1. At2Sn [P63mc, hexagonal], free-standing 2D crystal, 3 layers: r2SCAN+rVV10 computed minimum vertical band gap 1.526 eV
2. Ba4Bi2S [C2/m, monoclinic], (100) face, 12.3 Å film: HSE06 hybrid DFT computed minimum vertical band gap 0.605 eV
3. Cd2Hg2ZnS5 [Cm], (010) surface, 8.1 Å film: SOGGA computed minimum vertical band gap 1.305 eV
4. AlSbTeZn [R3m, rhombohedral], (11-20) face, 6.5 Å film: LAK computed minimum vertical band gap 0.976 eV
5. As3GaIn4Sb2 [Cm, monoclinic], (010) face, 4.4 Å film: N12-SX computed minimum vertical band gap 2.177 eV
6. CuPY [I41md, tetragonal], (110) face, 5.5 Å film: HSE06 hybrid DFT computed minimum vertical band gap 0.582 eV
7. CdCl4K2 [C2/m, monoclinic], (100) face, 17.2 Å film: HSE06 hybrid DFT computed minimum vertical band gap 5.258 eV
8. Ca2F2S, (11-20)-oriented slab, about 10 Å thick (on the ordered crystal's own axes): HSE06 hybrid DFT computed minimum vertical band gap 3.968 eV